Formula; Symmetry; Functional; Result
tetragonal Ni2AlSi; P4/mmm; r²SCAN; electronic density of states at the Fermi level N(EF) 0.23 per eV per atom
monoclinic Tl3Bi2InS6; C2/m; r2SCAN+rVV10; ΔEf -0.56 eV atom⁻¹